Simulation summary

orthorhombic GaF₃ (Cmcm, #63) was studied in r2SCAN, where its formation energy per atom equals -2.89 eV per atom. Experimentally, GaF3 (hexagonal, R-3c) has a formation enthalpy of -1163 kJ/mol.

rhombohedral Li₇AgCo₈C₃₂O₃₂ (R3m, #160) was studied in r2SCAN, where its formation energy per atom equals -0.81 eV per atom.

tetragonal Mg₆VO₈ (I4/mmm, #139) was studied in r2SCAN+U, where its formation energy per atom equals -2.92 eV per atom.

tetragonal MgRuSi (P4/nmm, #129) was studied in LDA, where its formation energy per atom equals -0.49 eV per atom.